Simulation summary

bare tetragonal W2N(001), of the β-Mo2N type versus amorphous SiO2 with 4.1 OH per nm², initial uptake of HfCl4 with no inhibitor, precursor at 10 Pa | transition-state theory on r2SCAN+rVV10 (no better than guessing on published processes) (remark: this method missed its lab check on sticking probabilities; first steps on ideal surfaces, not a film's selectivity; one patch of a glass that a learned potential made; the slab has a lower form; this approach missed its lab check on selectivity; uptake on W2N(001) may be too high) | lg of the uptake rate on W2N(001) relative to that on SiO2, at 150 °C 0.0 | lg of the uptake rate on W2N(001) relative to that on SiO2, at 250 °C 0.0 | lg of the uptake rate on W2N(001) relative to that on SiO2, at 350 °C 0.0